DFT results

Formula & Symmetry & Case & Theory & Remark & Result \\
\hline
gaseous Si(NH2)(NMe2)2 & - & name: amidobis(dimethylamido)silicon & binary-encounter-Bethe (BEB) theory on Hartree-Fock orbitals with an ωB97M-V threshold & not checked against measurements & total electron ionization cross section at 8 eV 0.393 Å²; total electron ionization cross section at 10 eV 0.870 Å²; total electron ionization cross section at 12 eV 1.72 Å²; total electron ionization cross section at 15 eV 3.43 Å²; total electron ionization cross section at 20 eV 7.71 Å²; total electron ionization cross section at 30 eV 14.4 Å² \\
Co adatom on Pd(111) & - & - & DFT-PBEsol & the same calculation in r2SCAN+rVV10 missed its lab check on barriers & activation energy for adatom hopping along the easiest direction 0.168 eV \\
F on O's site in a stack of monoclinic ZrO2(010) between TiN(001) electrodes with 5.5 more O per nm² & - & 4.6 Å from the electrode's outer plane at interface 1, in the monoclinic ZrO2, at a site bonded to 3 Zr, 9.2×10¹³ per cm² & DFT-HSE06 & one site in one model; not checked against measurements & formation energy with the electron reservoir at the electrode Fermi level and F$_{2}$ and O$_{2}$ molecules as the atomic reservoirs -0.51 eV \\
clean (110) facet of W & - & reaction MoF6 → MoF5* + F* at a full inhibitor layer of acetylacetone (enol) (bound by Hacac → C5H7O2* + ½ H2; 2.7 per nm²), 1.48 nm² cell, gas at 10 Pa & transition-state theory on rev-vdW-DF2//r2SCAN+rVV10 & not checked against measurements; each molecule is taken to wait as the bound ion; from a constrained structure, not a true saddle; the inhibitors move aside, over an unknown barrier; the rate leaves out the wait in a deeper state, so may be far too fast; the top may be a constrained point on the way into the layer; with estimated vibrations & common logarithm of the rate coefficient for the reverse process (per second) at 400 °C 1.4 \\
α-quartz SiO$_{2}$ & #154 & Ag incorporated on the Si sublattice, charge -2, spin 1/2, about C2 symmetry, nucleus: O with 1 Si at 1.56 Å and 1 Ag at 1.99 Å, 1.99 Å from the atom with the most spin, mean of 2 alike & PBEsol on HSE06 geometries & - & ¹⁷O isotropic hyperfine coupling constant -26.2 MHz; A$_{dip}$(¹⁷O) (A∥ = A$_{iso}$ + 2A_dip) -18.4 MHz; site spin magnetisation (Voronoi-cell integration) 0.117 electrons \\
AlAs & - & Mo incorporated on the Al sublattice, charge +1, 2 unpaired electrons, no free-carrier scattering, 1e20 defects/cm³ & HSE06 (partly with r2SCAN force constants) + T-matrix and Boltzmann transport & the same calculation in r2SCAN missed its lab check on dopants that give free carriers; leaves out scattering by the defect's spin or reorientation & average phonon-defect scattering rate at 0.5 THz due to the mass difference only 0.014 ns⁻¹; average phonon-defect scattering rate at 1 THz due to the mass difference only 0.29 ns⁻¹; average phonon-defect scattering rate at 1.5 THz due to the mass difference only 2.4 ns⁻¹; average phonon-defect scattering rate at 2 THz due to the mass difference only 20 ns⁻¹; average phonon-defect scattering rate at 3 THz due to the mass difference only 38 ns⁻¹; average phonon-defect scattering rate at 4 THz due to the mass difference only 23 ns⁻¹ \\
AlMo$_{3}$ & #223 & paired Mo and Al vacancies & DFT-r2SCAN & not checked against measurements; a lower path may exist & volume of migration 2.4 Å³; Vineyard prefactor 7.2 THz; absolute value of the saddle-point imaginary phonon frequency 4.4 THz \\
CH$_{3}$Cl on the Si-terminated IrSi(011) surface (axes b < a < c) & - & - & detailed balance with unit sticking on optB88-vdW//rev-vdW-DF2 & the same calculation in rev-vdW-DF2 missed its lab check on binding energies & common logarithm of the desorption rate coefficient k$_{des}$ in s⁻¹ at 200 °C 10.2; common logarithm of the desorption rate coefficient k$_{des}$ in s⁻¹ at 300 °C 10.9; common logarithm of the desorption rate coefficient k$_{des}$ in s⁻¹ at 400 °C 11.4 \\
gaseous CuF(NH2) & - & name: amidofluorocopper & B2GP-PLYP-D3(BJ)//ωB97X-D3(BJ) & not checked against measurements & vertical ionization energy 9.82 eV \\
gas-phase reaction SnMe3(NHEt) → SnHMe3 + HN=CHMe & - & - & transition-state theory on r2SCAN-D4//PBE0-D3(BJ) & not checked against measurements & log10 of the high-pressure-limit rate constant in s⁻¹ at 200 °C -11.8; log10 of the high-pressure-limit rate constant in s⁻¹ at 300 °C -7.5; log10 of the high-pressure-limit rate constant in s⁻¹ at 400 °C -4.4 \\
an isolated pair of neutral Ge and I atoms & - & lowest electronic state found, the interaction energy over the bare nuclei's repulsion & scalar-relativistic r2SCAN & not checked against measurements & Coulomb screening factor for atoms 0.7 Å apart 0.0235; Coulomb screening factor for atoms 0.8 Å apart 0.0163; Coulomb screening factor for atoms 0.9 Å apart 0.0113; Coulomb screening factor for atoms 1 Å apart 0.00784; Coulomb screening factor for atoms 1.1 Å apart 0.00557; Coulomb screening factor for atoms 1.2 Å apart 0.00402 \\
gas-phase dissociation SbH2(NEtMe) → SbH(NEtMe) + H & - & - & PBE0-D3(BJ)//ωB97X-D3(BJ) & not checked against measurements & 0 K bond dissociation energy 2.53 eV \\
Ir(111) with a quarter monolayer of O adsorbed at fcc hollows in a (2×2) pattern & - & Si atom (in SiH; bonded to H, and to O and 2 Ir of the surface) of reacted SiH2 (split into SiH (on Ir and O) and H (on Ir)), coverage 0.98 per nm² & r2SCAN ΔSCF on r2SCAN+rVV10 geometries & not checked against measurements; other products may be lower & ΔBE(Si 2p3/2) vs. Si bonded to 2 H in gas-phase SiH$_{2}$, after adding the work function Φ of the adsorbate-free surface -2.81 eV; initial-state Si 2p3/2 binding energy shift (vs. Si bound to 2 H in gaseous SiH$_{2}$, work function of the adsorbate-free surface added) 0.97 eV; final-state (FS) term of the Si 2p3/2 CLS (ref. Si bound to 2 H in SiH$_{2}$ gas, adsorbate-free surface WF added) -3.78 eV \\
reaction 3 Mo(N(CH3)2)4(g) + SiCl4(g) → Mo3Si(s) + 12 CH3NCH2(g) + 4 H2(g) + 4 HCl(g) & - & - & r2SCAN+rVV10//rev-vdW-DF2 & this method missed its lab check, putting depositions too far uphill & ΔE$_{elec}$ of reaction 12.95 eV; ΔG$_{rxn}$ (200 °C, each gas at 1 bar) -0.37 eV; ΔG$_{rxn}$ (300 °C, each gas at 1 bar) -2.73 eV; ΔG$_{rxn}$ (400 °C, each gas at 1 bar) -5.09 eV \\
4H-SiC & - & complex of a C-on-Si antisite defect and an interstitial H atom, on the quasi-cubic site of Si, net spin 1 μB at charge 0 and 0 μB at charge -1 & DD-r2SCAN + one-dimensional multiphonon theory with HSE06 coupling & such values missed their lab check badly, and real capture can be far faster & electron capture cross-section σ$_{n}$ at 300 K via direct multiphonon emission, defect charge q = 0 before capture 1.3e-14 cm² \\
pair of neutral C and S atoms in vacuum & - & lowest electronic state found, relative to the separate atoms & scalar-relativistic PBE0 & not checked against measurements & two-body interaction energy at 0.8 Å separation 64.28 eV; two-body interaction energy at 0.9 Å separation 34.91 eV; two-body interaction energy at 1 Å separation 16.27 eV; two-body interaction energy at 1.1 Å separation 5.016 eV; two-body interaction energy at 1.2 Å separation -1.488 eV; two-body interaction energy at 1.3 Å separation -5.017 eV \\